First-principles data

We ran r2SCAN meta-GGA on ScPd5 in Cmmm and found that its wavelength (dip in reflectance) is 600 nm and its reflectance (dip in reflectance) is 50 %.

We ran r2SCAN meta-GGA on Mn2GaS4 in Fd-3m and found that its wavelength (dip in reflectance) is 630 nm and its reflectance (dip in reflectance) is 8 %.

We ran r2SCAN meta-GGA on Ba4Ag3Sn in Pmm2 and found that its wavelength (dip in reflectance) is 440 nm and its reflectance (dip in reflectance) is 36 %.

We ran r2SCAN meta-GGA on IrGaB in Cmcm and found that its wavelength (dip in reflectance) is 500 nm and its reflectance (dip in reflectance) is 44 %.

We ran r2SCAN+rVV10 on ZrBi2 in C2/m and found that its wavelength (dip in reflectance) is 610 nm and its reflectance (dip in reflectance) is 49 %.

We ran r2SCAN meta-GGA on Ti2AlN in R3m and found that its wavelength (dip in reflectance) is 580 nm and its reflectance (dip in reflectance) is 47 %.

When Y2Ru3 in Cmce is calculated with r2SCAN meta-GGA, the wavelength (dip in reflectance) is 580 nm and the reflectance (dip in reflectance) is 55 %.

We ran r2SCAN meta-GGA on Nb4InAlC2 in P-6m2 and found that its wavelength (dip in reflectance) is 630 nm and its reflectance (dip in reflectance) is 43 %.

We ran r2SCAN meta-GGA on La2Rh3PtIn2 in P3m1 and found that its wavelength (dip in reflectance) is 570 nm and its reflectance (dip in reflectance) is 53 %.

When V7Cr in I4/mmm is calculated with r2SCAN meta-GGA, the wavelength (dip in reflectance) is 430 nm and the reflectance (dip in reflectance) is 51 %.

When Sr2IrZn3 in Fmmm is calculated with r2SCAN meta-GGA, the wavelength (dip in reflectance) is 580 nm and the reflectance (dip in reflectance) is 44 %.

We ran r2SCAN meta-GGA on BaCuZn2 in R-3m and found that its wavelength (dip in reflectance) is 420 nm and its reflectance (dip in reflectance) is 27 %.